Computed values

## one N atom replacing one O atom in a-InGaZnO$_{4}$ cooled at a rate of 270 K ps⁻¹, O site, first shell in the undefected cell: 2 Ga at 1.83, 1.99 Å + 2 In at 2.21, 2.45 Å
DFT-HSE06 results
remark: a learned potential made the glass; not checked against measurements, and a related check on crystals missed; a single hole may be bound too weakly; one site in one model; may include the glass's own relaxation
E$_{CBM}$ - E(+/0): 1.00 eV
E$_{CBM}$ - E(0/−): 1.14 eV
E(+/0) - E$_{VBM}$: 1.33 eV
E(0/−) - E$_{VBM}$: 1.19 eV